HSE run on RuKO3 (space group P4/mmm, no. 123) finished: N(E) within ~0.2 eV of EF = 0.563 states/eV per atom
r²SCAN run on GaPdRh2 (space group I4/mmm, no. 139) finished: room-temperature resistivity = 53.2 μΩ cm
DD-r2SCANH run on ordered Sc0.5Al0.5N (space group P4/mmm, no. 123), +1.6% biaxial strain in the (001) plane finished: calculated bandgap energy = 1.90 eV
DFT-LDA run on Cd2ZnBeSe4 (space group P-42m, no. 111) finished: average electron effective mass = 0.10 m₀
r²SCAN run on Fe3VZr2 (space group R-3m, no. 166), at 12 GPa (remark: doubtful) finished: lowest zone-center optical phonon frequency (negative if imaginary) = 169.0 cm-1
GGA-PBEsol run on Be6CdS7 (space group R3m, no. 160) finished: average electron effective mass = 0.40 m₀
GGA-PBEsol run on AlGe2Sb (space group I-42d, no. 122), +0.8% biaxial strain in the (001) plane finished: average volume per atom = 26.5 Å^3/atom
HSE run on ZnY2GeN4 (space group I-4, no. 82), on the lattice of Sc2ZnGeN4 finished: calculated bandgap energy = 3.71 eV
optPBE-vdW run on PdTa (space group P4/nmm, no. 129) finished: N(E) within ~0.4 eV of EF = 0.686 states/eV per atom
PBEsol+DMFT run on Cu2PdSc2 (space group I4/mmm, no. 139) finished: maximum long-time d-shell magnetic moment in the paramagnetic phase = 0.015 μB, largest unscreened (instantaneous) d-shell local moment = 0.762 μB, quasiparticle mass renormalisation = 1.004
DFT-LDA run on Ga2SiTe (space group I-42d) finished: formation enthalpy = -0.11 eV atom⁻¹
r²SCAN run on KAgCu2Br4 (space group I222) finished: ρ = 4.313 g/cc, mean nearest-neighbor separation = 2.475 Å, lattice parameter along the a axis = 7.027 Å, lattice parameter b = 7.944 Å, ⟨d⟩ from the Ag site to its 4 NNs = 2.728 Å
GGA-PBEsol run on ordered Cs0.25Rb0.75HSe (space group P1, no. 1) finished: average volume per atom = 29.3 Å^3/atom
r2SCAN+SOC run on ZnMgGeS4 (space group I-4, no. 82), +1.2% uniaxial strain along [110] finished: E_strained − E_unstrained = 0.646 meV/atom, σ (uniaxial, tension positive) = 0.786 GPa
SevenNet-0 (machine-learned potential) run on Ti2Hf2CN3 (space group P-3m1, no. 164) finished: formation enthalpy = -1.48 eV atom⁻¹
vdW-DF-cx run on LuSr2PO6 (space group Fm-3m, no. 225), started as Fm-3m finished: average volume per atom = 11.8 Å^3/atom